DFT results

## α-cristobalite SiO2(101) surface with 4.9 single silanol groups/nm², reaction Ga-O-H* + ZnEt2 → Ga-O-ZnEt* + C2H6 (next cycle's ligand exchange; following O-H* + GaMe3 → O-GaMe2* + CH4 and then O-GaMe2* + H2O → O-GaMe(OH)* + CH4 and then O-GaMe(OH)* + H2O → O-Ga(OH)2* + CH4; the grafted Ga is bonded to one O and one OH of the surface), A_cell = 1.63 nm²
r2SCAN+rVV10 results
remark: not checked against measurements; the starting surface has a lower form
E_ads before reaction (negative = bound): -0.81 eV
net energy change from isolated reactants to isolated products: -1.32 eV
ΔE (separated reactants → adsorbed products, before desorption): -1.64 eV
desorption energy of the gas-phase product: 0.32 eV